DFT results

Ho7Rh3 in P63mc by r²SCAN -> plasma energy 1.07 eV, √⟨v_F²⟩ 1.50 ×10⁵ m/s, resistivity–mean free path product (ρλ) 69.5 ×10⁻¹⁶ Ω m², smallest intraband plasma frequency 0.99 eV, largest principal plasma frequency 1.20 eV, ρλ product along the best axis 57.9 ×10⁻¹⁶ Ω m²